First-principles data

We ran r2SCAN on HSE06 geometries on a chlorine substitutional on carbon paired with a scandium substitutional on silicon in 4H-silicon carbide (P6$_{3}$mc, no. 186) (4H polytype, charge +1, spin 1/2, on the quasi-cubic site of C and the quasi-cubic site of Si, about Cs symmetry, nucleus: Si with 4 C at 1.89 to 1.90 Å and 1 Si at 2.61 Å, 2.61 Å from the atom with the most spin, mean of 2 alike) (remark: the isotropic part lacks core polarization) and found that its isotropic ²⁹Si hyperfine coupling a is -12.3 MHz and its axial ²⁹Si hyperfine coupling b (A∥ = a + 2b) is -1.74 MHz.